Computed values

| crystal | symmetry | case | functional | remark | result |
|---|---|---|---|---|---|
| acid dissociation [Ag(NH3)(H2O)3]⁺ ⇌ [Ag(NH3)(OH)] + 2 H2O + H⁺ in water | - | - | ωB97M-V/SMD//B3LYP-D4 with no outer waters and a literature proton hydration energy | this method missed its lab check; the method's mean absolute error on like measurements is 4.1 log units | pK_a at 25 °C 7.9; standard free energy of reaction (ΔG°_r, 25 °C) 45.0 kJ mol⁻¹ |
| amorphous SiO2 (low density) | - | one N2 molecule, energetically preferred site in one glass model, centered 3.29 Å from the nearest atom of the unperturbed network, closest approach N–O at 3.29 Å | rev-vdW-DF2 on r²SCAN+rVV10 geometries | not checked against measurements; the glass is a bond-switching model | E(host + dissolved gas) − E(host) − E(free gas) -0.25 eV |
| antiparallel PtS2 homobilayer with the stacking sequence AbC AcB | - | ε_biaxial = -4%, registry given bottom first, anions in caps | HSE06 on r²SCAN+rVV10 geometries | not checked against measurements | theoretical bandgap energy 2.1 eV |
| self-supporting (001)-cut sheet of tetragonal anatase (I41/amd) TiO2 made up of 6 layers of cations | - | 2×2 cell, with 1 × (O replaced by 2 Cl) on each face per 57 Å² cell | PBEsol on r²SCAN+rVV10 geometries | not checked against measurements | specific surface energy (mean of both faces, relative to the crystal and free HCl and H2O at 0 K) 0.6 J/m^2; ΔE_rxn per O exchanged for 2 Cl (clean-slab reference, HCl consumed, H2O formed, negative if favored) -1.622 eV; magnitude of the vacuum-level step across the film 0.00 eV |
| gas-phase EI fragmentation pathway (CF3)2CHOH + e⁻ → [CF3CHOH]⁺ + CF3 + 2e⁻ | - | parent molecule: hexafluoroisopropanol | PBE0-D3(BJ)//ωB97X-D3(BJ) | - | thermochemical threshold at 0 K 11.86 eV |
| AlN(0001), with NH2 on three in four of the top Al atoms and NH3 on the rest | - | reaction N-H* + HfCpCl3 → N-Hf(C5H5)Cl2* + HCl (HfCpCl3 = trichloro(cyclopentadienyl)hafnium), 1.00 nm² cell | optB88-vdW//r²SCAN+rVV10 | not checked against measurements; the adsorbed by-product has given its proton to another atom; the polar slab has an unscreened field | reaction energy from the separated reactants to the adsorbed products -0.01 eV; byproduct desorption energy, E_des 0.13 eV |
| TiF2* + H* → TiF* + HF* on the Si-terminated C49-TiSi2(021) surface (lattice parameters a < c < b) | - | - | harmonic transition-state theory on r²SCAN+rVV10//rev-vdW-DF2 | the same calculation in rev-vdW-DF2 missed its lab check on barriers; the surface itself rearranges; the saddle is only one stage's, and another may be higher; DFT didn't follow the whole path | log10 k_fwd (s⁻¹ per site, unit coverages) at 200 °C -6.0; log10 k_fwd (s⁻¹ per site, unit coverages) at 300 °C -2.5; log10 k_fwd (s⁻¹ per site, unit coverages) at 400 °C -0.1 |
| CHF2CF2CHF⁺ formation from gas-phase CHF2CF2CH2F (e⁻ + CHF2CF2CH2F → CHF2CF2CHF⁺ + H + 2e⁻) | - | parent molecule: 1,1,2,2,3-pentafluoropropane | CCSD(T)//ωB97X-D3(BJ) | - | thermochemical threshold at 0 K 13.57 eV |
| oxygen vacancy (V_O) close to the interface between amorphous Al2O3 and amorphous InGaZnO4 | - | 2.4 Å into the amorphous InGaZnO4 from interface 1, total charge +1, reaction: H in the O vacancy → the vacancy + H on a nearby anion | r²SCAN | one path at one site in one model; the reactants have a lower arrangement; the products have a lower arrangement; not checked against measurements | reaction energy ΔEr (EFS − EIS) 0.26 eV |
| amorphous In-Ga-Zn oxide (In:Ga:Zn = 2:1:1) | - | H atom (of a hydroxyl; nearest O at 0.991 and 1.77 Å; its O has Zn at 1.92 Å (which has 4 O), In at 2.28 Å (6 O), In at 2.33 Å (5 O)) at interstitial H (charge -1; as a hydroxyl; nearest metals Zn at 2.4 Å, Zn at 2.5 Å, In at 2.6 Å, In at 2.8 Å and In at 3.0 Å) | r²SCAN | such values missed their lab check, which had only other elements; a learned potential made the glass; metals trap two of the electrons, and in HSE06 such forms are almost never as stable as charge +1 | C_Q(²H) 0.215 MHz; quadrupolar asymmetry parameter ηQ 0.04 |
| the reaction CH3* → CH2* + H* on Si-terminated tetragonal MoSi2(112) | - | - | optB88-vdW//rev-vdW-DF2 | not checked against measurements | surface reaction energy ΔE, each adsorbate in its own cell 0.46 eV |
| hafnium disilicide | Cmcm | Si-site C (C_Si), Si (4c), 1NN: Si, 2.39 Å | r²SCAN + defect scattering theory | not checked against measurements | average residual resistivity per at.% over crystal directions, dilute limit 7.94 μΩ cm per at.%; dilute-limit defect resistivity per at.% for current along a 5.64 μΩ cm per at.%; b-axis residual resistivity per atomic percent in the dilute limit 14.2 μΩ cm per at.%; specific residual resistivity along the c axis (dilute limit) 3.96 μΩ cm per at.% |
| cubic boron nitride | - | B-site C (C_B), q = +1, defect density 1×10²⁰ cm⁻³, without phonon-carrier scattering | HSE06 (partly with r²SCAN force constants) + T-matrix and Boltzmann transport | the same calculation in r2SCAN missed its lab check on dopants that give free carriers; the defect's scattering is probably a little low | κL (300 K, defect IFC perturbation only) 853 W/(m·K) |
| bond scission of adsorbed SiH2OCH3 that gives CH3O* and SiH2* on the Si-terminated (10-12) surface of TaSi2 | - | - | RPBE//rev-vdW-DF2 | not checked against measurements; the surface itself rearranges | surface reaction energy ΔE, each adsorbate in its own cell -0.17 eV |
| Al4Zr5 | P63/mcm | structure optimized with r2SCAN | LAK + Boltzmann transport with a constant relaxation time | the same calculation in r2SCAN missed its lab check on Hall coefficients for a constant mean free path; so anisotropic that a polycrystal's value can lie far from the mean | ordinary Hall coefficient R0 at 295 K in a weak field parallel to a (negative for electron-like carriers) -1.86 ×10⁻¹⁰ m³/C; low-field ordinary RH (295 K, H ∥ c) 14.0 ×10⁻¹⁰ m³/C; orientationally averaged weak-field ordinary Hall coefficient at 295 K 3.42 ×10⁻¹⁰ m³/C |
| bare Ru(0001) surface | - | band of the C-N stretch of NH bonded to C and Ru (mixed with the bend of CH bonded to two C and Ru; one mode per cell) at the reacting site after the step aniline → NHPh* + H* (aniline dissociates at a bond to H), computational cell 1.0 nm² in area | GGA-PBEsol | not checked against measurements; the product may have lower forms | IR intensity per cell from the dynamic dipole normal to the surface 0.4 km/mol |